an intermediate of the gas-phase ligand exchange Rh(EtCp)(chd) + AlH3 → RhH(chd) + AlH2(EtCp), singlet, with both the old and the new bonds; chd: 1,3-cyclohexadiene by ωB97X-D3(BJ) → aluminum–carbon distance for the bond that the reaction forms 2.03 Å, Mayer bond order of the Al–C bond formed in the reaction 1.04